Calculated properties

Calculations on a vacancy of Pt in free-standing monolayer 1T-PtSe2 with r2SCAN+rVV10 (remark: depends on the cell's size; such values missed their lab check) yield a transition level above valence band (+1/0) of 0.22 eV, a transition level below conduction band (+1/0) of 1.36 eV and a transition level relative to the vacuum level (+1/0) of -5.73 eV.

With rev-vdW-DF2//r2SCAN+rVV10, we obtain for the reaction O-H* + MoCl5 → O-MoCl4* + HCl at a full inhibitor layer of pivalic acid (bound by tBuCOOH + OH* → C5H9O2* + H2O; 3.6 per nm²) on a-Al2O3 (7.2 OH/nm²) (supercell area of 1.11 nm²) (remark: not checked against measurements; from a constrained structure, not a true saddle; one patch of a glass that a learned potential made; the slab has a lower form) a transition-state energy (relative to the separated reactants) of 4.23 eV, an activation barrier (from the adsorbed state) of 4.59 eV and a shift of the transition-state energy by the inhibitor (inhibited less uninhibited surface, each at its best site) of 5.24 eV.

Calculations on an O atom (bonded to 1 In and 2 Ga; 3.46 Å from the defect) at an O vacancy holding one H (charge -1; as H on metal; the missing O was bonded to 2 In and 1 Ga; nearest metals Ga at 2.1 Å, Ga at 2.3 Å, In at 2.6 Å, In at 2.8 Å and In at 3.5 Å) in amorphous InGaZnO4 with HSE06 on r2SCAN geometries (remark: such values missed their lab check; a learned potential made the glass; it may ionize in a larger cell; metals trap two of the electrons, and in HSE06 such forms are almost never as stable as charge +1) yield a quadrupole coupling C_Q of ¹⁷O of 4.84 MHz.

With RPBE, we obtain for interstitial C at the coincidence interface of C54 TiSi2(001) with Ta-terminated WC-type TaN(0001) (one solute atom per 1.38 nm², matched at 7:19 surface cells, rotated by 4.2°, TaN strained by -1.2% and -1.8%, with a the shortest axis and c the longest) (remark: not checked against measurements; an idealized interface, with no sites tried inside the TaN) a segregation energy from an interstitial site in bulk TiSi2 (negative if bound) (most stable site) of -2.08 eV.

Calculations on tantalum cluster (n = 3) on a monolayer WS2 support (prior to any reaction with the substrate) with rev-vdW-DF2 (remark: the same calculation in r2SCAN+rVV10 missed its lab check; rests on an intact structure that is metastable against reacting with the surface) yield an energy of the heaped or upright form less the flat-lying form of 1.07 eV.

Calculations on the reaction BuSH → SBu* + H* (by S-H scission, opening one of the surface's Si-N bonds; BuSH = butanethiol) on a-Si3N4 (F: 4.3 nm⁻², NH: 4.3 nm⁻²) (supercell area of 1.16 nm²) with HSE06-D3(BJ)//r2SCAN+rVV10 (remark: r2SCAN+rVV10 missed its lab check on barriers; its edge-sharing tetrahedra may be unusually reactive; one patch of a glass that a learned potential made; the slab has a lower form) yield an activation barrier (from the adsorbed state) of 1.02 eV and a transition-state energy (relative to the separated reactants) of 0.22 eV.

With transition-state theory on r2SCAN+rVV10, we obtain for the reaction [C2H3O2]* + HfCl4 → Cl* + [C2H3O2]HfCl3 at a full inhibitor layer of acetic acid (bound by AcOH + OH* → C2H3O2* + H2O; 3.4 per nm²), less one molecule per cell, on a-SiO2 (4.1 OH/nm²) (10 Pa gas pressure, 1.45 nm² cell) (remark: not checked against measurements; one patch of a glass that a learned potential made; the slab has a lower form; with estimated vibrations) a log10 of the net rate per site in s⁻¹, ignoring competing reactions (150 °C) of -4.7, a log10 of the net rate per site in s⁻¹, ignoring competing reactions (250 °C) of -2.8 and a log10 of the net rate per site in s⁻¹, ignoring competing reactions (350 °C) of -2.4.

With r2SCAN meta-GGA, we obtain for a recoiling Si atom in Si (Fd-3m) (bonded to 4 Si, 144-atom cell at 0 K, kicked along [-1 0.19 0], 47° from pointing at a bonded neighbour, on a line that passes 1.5 Å from the Si atom 4.3 Å ahead, one trajectory after a recoil of 22.6 eV) (remark: not checked against measurements) a potential energy over the perfect crystal's (at the trajectory's highest frame) of 20.06 eV.

With PBEsol on rescaled r2SCAN geometries (VASP), we obtain for La on Al's site at the intrinsic stacking fault on (111) in Al (Fm-3m) (relative to its site in the bulk) (remark: not checked against measurements) a site energy (1.2 Å from the fault's middle, in hexagonal stacking) of -0.417 eV and a site energy (3.5 Å from the fault's middle, in cubic stacking) of -0.200 eV.

Calculations on an O atom (bonded to 1 In and 2 Zn; 3.51 Å from the defect) at an O vacancy (charge 0; the missing O was bonded to 2 In and 2 Zn; nearest metals In at 1.7 Å, Zn at 2.2 Å, In at 2.4 Å, Zn at 2.6 Å and Zn at 3.3 Å) in amorphous In-Zn mixed oxide with a molar In-to-Zn ratio of 2:1 with r2SCAN meta-GGA (remark: not checked against measurements; a learned potential made the glass; with the core hole its sign may differ) yield an initial-state O 1s binding-energy shift (relative to its element's mean in the defect-free film) of -0.09 eV and an initial-state O 1s binding-energy shift (relative to the same atom without the defect) of 0.12 eV.

With r2SCAN+rVV10, we obtain for the reaction H2O → OH* + H* (dissociative adsorption) on (110)-oriented Mo surface carrying 50% of a monolayer of O in threefold hollows with 2×1 ordering (surface supercell of 1.12 nm²) a zero-point correction to the activation barrier (from the adsorbed state) of -0.12 eV, a zero-point correction to the transition-state energy (relative to the separated reactants) of -0.03 eV, a zero-point correction to the adsorption energy before reaction of 0.09 eV and a zero-point correction to the reaction energy (from the separated reactants to the product) of 0.08 eV.

With ωB97M-V//ωB97X-D3(BJ), we obtain for the gas-phase reaction AlI3⁻ → AlI2⁻ + I (remark: not checked against measurements) a dissociation energy at 0 K of 2.25 eV.

Calculations on LuNiGe3 (Cmmm) (r2SCAN structure, axes c < a < b) with r2SCAN + Boltzmann transport with a constant relaxation time (remark: this method missed its lab check on Hall coefficients for a constant mean free path; a component's sign depends on the scattering that is assumed; so anisotropic that a polycrystal's value can lie far from the mean) yield an ordinary weak-field Hall coefficient at 295 K (negative if electron-like) (field along a) of 1.35 ×10⁻¹⁰ m³/C, an ordinary weak-field Hall coefficient at 295 K (negative if electron-like) (field along b) of 2.36 ×10⁻¹⁰ m³/C, an ordinary weak-field Hall coefficient at 295 K (negative if electron-like) (field along c) of 1.32 ×10⁻¹⁰ m³/C and an ordinary weak-field Hall coefficient at 295 K (negative if electron-like) (averaged over directions) of 1.68 ×10⁻¹⁰ m³/C.

With HSE06 on r2SCAN geometries, we obtain for an O atom (bonded to 3 Ga at 1.85 to 1.90 Å) (the lower in coupling of 2 such) in amorphous InGaZnO_x (In/Ga/Zn molar ratio 1/2/1) (quenched structure 4, no defects) (remark: such values missed their lab check; a learned potential made the glass) a quadrupole coupling C_Q of ¹⁷O of 5.45 MHz.

Calculations on Mo(C6H6)2 adsorbed on a full inhibitor layer of aniline (bound by aniline → C6H6N* + ½ H2; 4.5 per nm²), less one molecule per cell, on bare TiN(100) (1.78 nm² cell) with transition-state theory on r2SCAN+rVV10 (remark: not checked against measurements; a structure isn't fully relaxed; with estimated vibrations) yield a Arrhenius activation energy of molecular desorption (250 °C) of 0.73 eV, a log10 of the prefactor of molecular desorption in s⁻¹ (250 °C) of 16.4, a log10 of the rate constant of molecular desorption in s⁻¹ (150 °C) of 7.7, a log10 of the rate constant of molecular desorption in s⁻¹ (250 °C) of 9.4 and a log10 of the rate constant of molecular desorption in s⁻¹ (350 °C) of 10.5.

Calculations on Ag in an interstitial position in monoclinic HfO2 with DD-RSH-CAM (remark: a further charge may be stable; a lower state may be missing; the carriers may be the host's own; this method missed its lab check) yield a highest stable charge of 3 e and a lowest stable charge of -1 e.

With r2SCAN with HSE06 band edges + a polaron self-interaction correction, we obtain for Mg incorporated on the Y sublattice in YAG (Y3Al5O12) (Ia-3d) (remark: a charge may not be stable; the host's gap may be too narrow; the carriers probably lie mostly on the host's atoms; this method missed its lab check) a transition level above valence band (0/-1) of 1.62 eV and a transition level below conduction band (0/-1) of 4.63 eV.

With a collision-limit estimate on CCSD(T)//PBE0-D3(BJ), we obtain for the gas-phase reaction GeH3(SMe) → GeH3 + SMe (remark: not checked against measurements) a log10 of an upper bound on the high-pressure rate constant in s⁻¹ (200 °C) of -16.0, a log10 of an upper bound on the high-pressure rate constant in s⁻¹ (300 °C) of -10.1 and a log10 of an upper bound on the high-pressure rate constant in s⁻¹ (400 °C) of -6.0.

With transition-state theory on r2SCAN+rVV10, we obtain for isopropoxodimethylaluminium adsorbed on a full inhibitor layer of aniline (bound by aniline → C6H6N* + ½ H2; 1.9 per nm²), less one molecule per cell, on bare Ru(0001) surface (supercell area of 1.57 nm²) (remark: not checked against measurements; with estimated vibrations) a Arrhenius activation energy of molecular desorption (250 °C) of 2.49 eV, a log10 of the prefactor of molecular desorption in s⁻¹ (250 °C) of 19.6, a log10 of the rate constant of molecular desorption in s⁻¹ (150 °C) of -10.1, a log10 of the rate constant of molecular desorption in s⁻¹ (250 °C) of -4.4 and a log10 of the rate constant of molecular desorption in s⁻¹ (350 °C) of -0.5.

With harmonic transition-state theory on RPBE//rev-vdW-DF2, we obtain for the reaction Rh(acac)(cod)* → Rh(acac)* + cod* on Rh(111) precovered with 3.8 NH per nm² (1.57 nm² cell, acac: acetylacetonate, cod: 1,5-cyclooctadiene) (remark: DFT didn't follow the whole path; may be too fast, as any rise to the separated fragments isn't counted) a log10 of the reaction probability per collision from the gas (300 °C, if the layer doesn't block it) of -36.9.

With r2SCAN meta-GGA, we obtain for an O atom (bonded to 1 In and 2 Ga at 1.85 to 2.28 Å) in amorphous InGaZnO_x (In/Ga/Zn molar ratio 1/3/2) (quenched structure 4, no defects) (remark: such values missed their lab check; a learned potential made the glass) a quadrupole coupling C_Q of ¹⁷O of 5.14 MHz and a field-gradient asymmetry η of 0.51.

With r2SCAN meta-GGA, we obtain for a vacant Ge site near the interface between a pseudomorphic Si0.5Ge0.5 layer and its Si(001) substrate (0.7 Å into the Si0.5Ge0.5 from interface 1, at a site bonded to 1 Ge + 3 Si, Fermi level at the VBM of Si0.5Ge0.5, against Ge) (remark: one site in one model; includes a wider rearrangement of the stack; not checked against measurements) a formation energy (charge -2) of 3.54 eV.

Calculations on the gas-phase reaction HfCpCl3 + C6H5OH → Hf(OC6H5)Cl3 + CpH (second reactant: a molecular model of a phenolic hydroxyl; surface modeled: an oxidised carbon mask, or a resist) with ωB97M-V//ωB97X-D3(BJ) yield a Eckart tunneling factor at the highest transition state (100 °C) of 2.4, a Eckart tunneling factor at the highest transition state (200 °C) of 1.7, a Eckart tunneling factor at the highest transition state (300 °C) of 1.4 and a Eckart tunneling factor at the highest transition state (400 °C) of 1.3.

Calculations on hexafluorobutadiene adsorbed on hydroxylated rutile SnO2(110), with 4.7 terminal OH and 4.7 bridging OH per nm² (associative (non-dissociative) adsorption at 0.78 nm⁻²) with r2SCAN+rVV10 (remark: electrons probably enter the slab's conduction band, so it's sensitive to the cell and method; a lower structure may have been missed; a bond of the surface opens) yield a shortest bond from adsorbate C to surface O of 1.29 Å, a shortest hydrogen bond (O-H···F, from the surface's H to the acceptor) of 1.82 Å, a largest change in C-C bond length on adsorption of 0.184 Å and a largest change in C-F bond length on adsorption of 0.109 Å.

With HSE06 on r2SCAN geometries, we obtain for an In atom (neighbours O at 2.13, 2.16, 2.18 and 2.24 Å; nearest metal Zn at 3.23 Å; 1.96 Å from the defect) with the most spin in its sphere at an O vacancy (charge +1; the missing O was bonded to 2 In and 2 Zn; nearest metals Zn at 1.9 Å, In at 2.0 Å, In at 2.5 Å, Zn at 3.0 Å and Ga at 3.4 Å) in amorphous InGaZnO_x (In/Ga/Zn molar ratio 1/1/2) (remark: not checked against measurements; a learned potential made the glass; this method's Ga and In couplings were 30 to 70% too small in two measured radicals; the isotropic part lacks core polarization; this form is never the stable one in HSE06) an isotropic ¹¹⁵In hyperfine coupling of 3277 MHz, a principal ¹¹⁵In hyperfine value (smallest in size) of 3191 MHz, a principal ¹¹⁵In hyperfine value (middle in size) of 3194 MHz and a principal ¹¹⁵In hyperfine value (largest in size) of 3446 MHz.

With ωB97M-V without VV10//ωB97X-D3(BJ), we obtain for gaseous CrOF3 (name: trifluorooxochromium) a dipole moment of 1.14 D.

Calculations on the gas-phase dissociative ionization e⁻ + W(CO)4(CNMe) → W(CO)3(CNMe)⁺ + CO + 2 e⁻ (CNMe: methyl isocyanide) with B2GP-PLYP-D3(BJ)//ωB97X-D3(BJ) (remark: not checked against measurements) yield a thermochemical threshold energy at 0 K of 9.36 eV.

With RPBE + transition-state theory with r2SCAN vibrations, we obtain for Al2Ca (Fd-3m) (0.2 at.% Al-rich) (remark: the same calculation in r2SCAN missed its lab check on diffusion in compounds; a lower path may exist) a Arrhenius activation energy at 300 °C of the net-transport (not tracer) diffusivity of whole formula units of 2.16 eV, a log10 of the net-transport (not tracer) diffusivity of whole formula units in cm²/s at 100 °C of -27.5, a log10 of the net-transport (not tracer) diffusivity of whole formula units in cm²/s at 300 °C of -19.8 and a log10 of the net-transport (not tracer) diffusivity of whole formula units in cm²/s at 400 °C of -16.8.

With r2SCAN+rVV10, we obtain for the etch step *ReF3 + *F → ReF4(g) (the Re is an adatom, and takes F from the terrace) on F-covered Re(0001) (8.6 F atoms per nm² on the terrace) (cell area 1.05 nm²) a Bader charge of the reacting F atom at the transition state of -0.67 e.

Calculations on As incorporated on the Ge sublattice in rutile GeO2 (P42/mnm) with r2SCAN with HSE06 band edges (remark: a further charge may be stable; this method missed its lab check) yield a highest stable charge of 1 e and a lowest stable charge of 0.00 e.

Calculations on near-interface H interstitial in Si3N4/Si(001) (0.3 Å into the Si from interface 2, bonded to 1 N at charge +1, bonded to 1 Si at charge -1) with HSE06 hybrid DFT (remark: one site in one model; a metastable level; the H stays a proton, with its electrons on the stack's own atoms; this method missed its lab check) yield a transition level above valence band of amorphous Si3N4 (0/-1) of 1.76 eV and a transition level below conduction band of amorphous Si3N4 (0/-1) of 2.69 eV.

Calculations on the reaction Si2H6(g) → SiH3* + SiH3* (dissociative adsorption) at the two atoms of one dimer (bare Si and bare Si) on Si(001)-(2×1) with H on the surrounding sites and one subsurface C atom right under the reaction site (surface supercell of 2.36 nm²) with transition-state theory on rev-vdW-DF2//r2SCAN+rVV10 (remark: r2SCAN+rVV10 missed its lab check on barriers; a lower path may exist) yield a log10 of the rate of crossing the barrier in s⁻¹ (from the gas at 1 Torr, per free site, 400 °C) of 1.3, a log10 of the rate of crossing the barrier in s⁻¹ (from the gas at 1 Torr, per free site, 600 °C) of 1.5, a log10 of the rate of crossing the barrier in s⁻¹ (from the gas at 1 Torr, per free site, 800 °C) of 1.7, a log10 of the rate of crossing the barrier in s⁻¹ (from the gas at 1 Torr, per free site, 1000 °C) of 1.9, a log10 of the rate constant of crossing the barrier in s⁻¹ (from the adsorbed state, 400 °C) of 8.9 and a log10 of the rate constant of crossing the barrier in s⁻¹ (from the adsorbed state, 600 °C) of 9.8.